Calculations on WSSe in P-3m1 (-2.4% biaxial strain in the (0001) plane, other dimensions held) with r²SCAN+D3(BJ) yield a mean distance to the nearest neighbour of 2.433 Å, a shortest distance from W to its first shell of neighbours of 2.395 Å and a longest distance from W to its first shell of neighbours of 2.510 Å. With r²SCAN, we obtain for Sc4GeSe2Te in P2/m a formation energy of -1.52 eV/atom.